Simulation summary

Within HSE12s, the (10-11) surface of Pt2Ag3 (space group R-3m) (7.2 Å film) is found to have a calculated band gap of 0.00 eV. Y5SiSe4 (space group I4/m) was studied in MACE-MPA-0 (machine-learned potential), where its lowest q = 0 optical phonon frequency ν_opt (minus sign if imaginary) equals 75.01 cm⁻¹.